Calculated properties

formula; system; theory; remark; result
additional O atom in a-Ru80P20; average over structural realizations; r²SCAN; "not checked against measurements; a learned potential made the glass"; zero-point correction to the activation energy of permeation (from triplet O2 gas) 0.02 eV
additional S atom in a-TiSi; average over structural realizations; r²SCAN; "not checked against measurements; one hop may have a higher saddle; an unconverged hop may be higher; a learned potential made the glass"; zero-point correction to the activation energy of permeation (from triplet S2 gas) 0.02 eV